DFT results

[LDA on r²SCAN+rVV10 geometries] substrate-free ZrO2 film with a thickness of 6 cation layers, cut parallel to the (010) plane of the polar Pca21 crystal, polar axis c, 2×1 cell, bare, doped with 2 N for O and 1 O vacancy per 54 Å² cell, dopants in the middle layers (remark: not checked against measurements; includes a rearrangement of a face): dissolution energy of N from NH3 with formation of H2O = 2.626 eV per N, size of the change in the vacuum-level discontinuity caused by doping = 0.01 eV